Simulation summary

r²SCAN predicts that a self-trapped electron in R-Nb2O5 (remark: no self-trapped carrier was found) has a trapping energy of 0.00 eV. r²SCAN+rVV10 gives a self-trapped electron in In2MoO4(TeO3)2 [P21/c, no. 14] a trapping energy of 0.64 eV, a level below conduction band of 1.56 eV, a distortion energy of 0.92 eV and a hopping barrier of 0.27 eV. r²SCAN gives a self-trapped hole in BaCuSi2P3 [P21/m, no. 11] (remark: no self-trapped carrier was found) a trapping energy of 0.00 eV. r²SCAN gives a self-trapped hole in Rb2NaAl6F21 [C2] (remark: By its imaginary polar vibration the perfect crystal would distort at 0 K, and these numbers are for the undistorted form) a trapping energy of 1.97 eV, a level above valence band of 4.72 eV, a distortion energy of 2.75 eV and a hopping barrier of 0.89 eV. r²SCAN+rVV10 gives a self-trapped electron in Na3DyCl6 [P21/c, no. 14] a trapping energy of 0.83 eV, a level below conduction band of 1.94 eV and a distortion energy of 1.11 eV. r²SCAN gives a self-trapped electron in inverse spinel MgGa2O4 [Imma, no. 74] (remark: no self-trapped carrier was found) a trapping energy of 0.00 eV. r²SCAN+rVV10 predicts that a self-trapped electron in CsSeCN [Pnma] has a trapping energy of 1.35 eV, a level below conduction band of 3.63 eV and a distortion energy of 2.28 eV. r²SCAN predicts that a self-trapped electron in CuMgVO4 [Cmcm, no. 63] has a trapping energy of 0.24 eV, a level below conduction band of 0.68 eV, a distortion energy of 0.44 eV and a hopping barrier of 0.04 eV. r²SCAN gives a self-trapped electron in Y5ScN6 [C2/m] (remark: no self-trapped carrier was found) a trapping energy of 0.00 eV. r²SCAN gives a self-trapped electron in Ag2(NO3)Br [Pnma] (remark: By its imaginary polar vibration the perfect crystal would distort at 0 K, and these numbers are for the undistorted form) a trapping energy of 0.47 eV, a level below conduction band of 1.54 eV and a distortion energy of 1.07 eV. r²SCAN gives a self-trapped electron in Ag2ZnSnS4 [I-42m, no. 121] (remark: no self-trapped carrier was found) a trapping energy of 0.00 eV. r²SCAN predicts that a self-trapped hole in Ca3N2 [R-3c, no. 167] (remark: no self-trapped carrier was found) has a trapping energy of 0.00 eV.